RhPtAl2 (P4/mmm); r2SCAN meta-GGA; bare plasma frequency ωpl 6.40 eV; Fermi velocity vF (rms) 7.51 ×10⁵ m/s; product of electrical resistivity ρ and carrier mean free path λ 9.96 ×10⁻¹⁶ Ω m²; smallest principal plasma frequency 4.29 eV; max. plasma freq. 7.22 eV; electrical resistivity times electron mean free path (ρ·λ) for transport along the best axis 7.70 ×10⁻¹⁶ Ω m²
tetragonal NbV2Pd9 (P4/mmm); r2SCAN meta-GGA; bare plasma frequency ωpl 2.69 eV; Fermi velocity vF (rms) 2.92 ×10⁵ m/s; product of electrical resistivity ρ and carrier mean free path λ 26.1 ×10⁻¹⁶ Ω m²; smallest principal plasma frequency 2.52 eV; max. plasma freq. 2.77 eV; electrical resistivity times electron mean free path (ρ·λ) for transport along the best axis 25.0 ×10⁻¹⁶ Ω m²
tetragonal VPd5P (P4/mmm); r2SCAN meta-GGA; bare plasma frequency ωpl 3.20 eV; Fermi velocity vF (rms) 3.71 ×10⁵ m/s; product of electrical resistivity ρ and carrier mean free path λ 20.6 ×10⁻¹⁶ Ω m²; smallest principal plasma frequency 3.19 eV; max. plasma freq. 3.23 eV; electrical resistivity times electron mean free path (ρ·λ) for transport along the best axis 19.4 ×10⁻¹⁶ Ω m²
orthorhombic SrAu10In2 (Fmmm); r2SCAN meta-GGA; bare plasma frequency ωpl 5.02 eV; Fermi velocity vF (rms) 8.33 ×10⁵ m/s; product of electrical resistivity ρ and carrier mean free path λ 17.3 ×10⁻¹⁶ Ω m²; smallest principal plasma frequency 4.32 eV; max. plasma freq. 5.58 eV; electrical resistivity times electron mean free path (ρ·λ) for transport along the best axis 13.9 ×10⁻¹⁶ Ω m²